Calculations on Al2MnV(110) surface (No. 216) (thickness t = 16.6 Å) with r2SCAN+rVV10 (remark: doubtful) yield a work function φ of 4.55 eV.
With r2SCAN+D3(BJ), we obtain for a bromine substitutional on sulfur (site 2 of 3) in Zr2S3Te (No. 12) (site fraction 1/18) a lattice constant a of 14.16 Å, a b of 3.742 Å, a lattice parameter c of 12.95 Å, a mean distance between the dopant and its 3 nearest neighbours of 2.844 Å and a relative variation of the volume per atom of 0.362 %.
With r2SCAN+SOC, we obtain for Sc2Y3(11-20) surface (No. 166) (thickness t = 6.8 Å) (remark: doubtful: it includes the strain energy of another functional's geometry) a surface energy σ of 1.17 J/m².
With GGA-PBEsol, we obtain for InZn3Ca4(100) surface (No. 139) (thickness t = 7.8 Å) a surface energy σ of 0.79 J/m².
Calculations on Cs substituting for Rb in Rb2VCl4Br2 (I4/mmm) (1 in 8) with HSE03 yield a net μ_spin per cell of 4 Bohr magnetons and a largest on-site spin moment of 1.007 Bohr magnetons.
With PBEsol+DMFT, we obtain for neutral antisite tellurium on the palladium sublattice (site 3 of 5) in Pd14CrTe (No. 123) (calculated in a cell of 32 atoms) a maximum long-time d-shell magnetic moment in the paramagnetic phase of 4.397 Bohr magnetons and a largest unscreened (instantaneous) d-shell local moment of 4.475 Bohr magnetons.
Calculations on Au3Hf2 (No. 129) with HSE yield a calculated band gap of 0.00 eV.
With rev-vdW-DF2, we obtain for a neutral Se vacancy in CuGaSnSe4 (I-4) (35-atom cell, from the pure elements) (remark: doubtful: it includes the strain energy of another functional's geometry) a ΔE_f of 1.47 eV.
Calculations on a neutral vacancy on the selenium sublattice in a sheet of La2SeSTe4 (calculated in a cell of 32 atoms) with EV93 (remark: doubtful) yield a work function φ of 4.05 eV.
With LDA, we obtain for a neutral vacancy on the sulfur sublattice in Pb4SSe3 (No. 11) (32-atom cell, chemical potentials of the pure elements) (remark: doubtful: it includes the strain energy of another functional's geometry) a ΔE_f of 2.40 eV.
With MS1, we obtain for a tantalum substitutional on hafnium in Ga9Hf2Mg (No. 123) (site fraction 1/8) a D(E) averaged from about 0.4 eV below to about 0.4 eV above E_F of 0.377 states/eV per atom.
With r²SCAN, we obtain for Ti2PbO5(100) surface (No. 59) (thickness t = 7.4 Å) a calculated band gap of 3.12 eV.
With SevenNet-l3i5 (machine-learned potential), we obtain for the (100) surface of LaRhSn2 (Cmcm) (9.0 Å film) a surface energy σ of 0.74 J/m².
With SevenNet-l3i5 (machine-learned potential), we obtain for Pt4ThLaSi4 (No. 65) an atomic volume of 18.4 A^3/atom.
Calculations on an iron substitutional on titanium in tialite (aluminum titanate) (site fraction 1/6) with r2SCAN+rVV10 yield a substitution energy of 6.12 eV.
With GGA-PBEsol, we obtain for a lutetium substitutional on yttrium in Mo2Y2O7 (No. 227) (site fraction 1/8) a substitution energy of 0.36 eV.